Computed values

When [WO3Cl2]³⁻(aq) (trigonal bipyramidal, doublet) is calculated with B3LYP-D4/C-PCM with 12 explicit outer waters (remark: a species may have a lower form), the average W–Cl bond length is 2.519 Å, the mean bond length ⟨W–O_oxo⟩ is 1.841 Å, the count of donated hydrogen bonds to outer-sphere water is 0.00 and the H-bond count with outer waters (solute as acceptor) is 10. We ran PBE0-D3(BJ)/SMD//B3LYP-D4 on the splitting of the silicon–hydrogen bond of SiH(SiH3)F–H (a cluster mimicking silicon) by the F⁻ anion in water (3 further explicit waters, etchant at 1 mol/L, associative path) (remark: this method missed its lab check; the change with temperature is unreliable) and found that its lg(k/s⁻¹) per bond from Eyring theory at 80 °C and c(etchant) = 1 mol/L is -1.0. We ran one-shot HSE06 on r2SCAN+rVV10 orbitals and geometries on a freestanding (201)-oriented antipolar Pbca ZrO2 thin film with a thickness of 8 cation layers (indexed on a 10.1 × 5.3 × 5.1 Å cell, with 6 H2O taken up on each face per 75 Å² cell) (remark: not checked against measurements; some molecules are loosely bound and turn easily; sensitive to the arrangement of H; the k-mesh can miss a band edge) and found that its average ionization potential of the two surfaces is 7.76 eV, its mean of the top- and bottom-surface EAs is 2.25 eV and its calculated energy band gap (counting any surface states) is 5.50 eV. When the Hg_Sn defect in tetragonal rutile tin dioxide (charge 0, spin 1, about D2h symmetry, nucleus: O with 2 Sn at 2.04 Å and 1 Hg at 2.13 Å, 2.13 Å from the atom with the most spin, mean of 2 alike) is calculated with DD-PBE0 on HSE06 geometries, the isotropic hyperfine interaction with the oxygen-17 nucleus is -36.3 MHz, the anisotropic part b of the ¹⁷O hyperfine interaction (A∥ = a_iso + 2b) is -17.6 MHz, the ¹⁷O quadrupole coupling constant is 8.50 MHz and the atomic spin population (Voronoi partitioning) is 0.206 electrons.